Computed values

At the HSE06 hybrid DFT level, a CsInBr₃(110) slab [No. 225] (film 16.1 angstroms in thickness) shows a surface energy of 0.09 J/m2.
According to optB88-vdW, Ru₂RhCo₂Al₅ [No. 6] (remark: doubtful: it includes the strain energy of another functional's geometry) has an energy of formation of -0.72 eV/atom.
At the OFR2 level, a neutral gold-on-bismuth antisite in MgAu₅Bi [No. 123] (supercell of 28 atoms) shows a density of states within about 0.4 eV of the Fermi level of 0.360 states/eV per atom.
At the r2SCAN meta-GGA level, the (110) surface of Y5CuGa4 [P4/mmm] (9.8 Å film) shows a density of states within about 0.2 eV of the Fermi level of 0.593 states/eV per atom.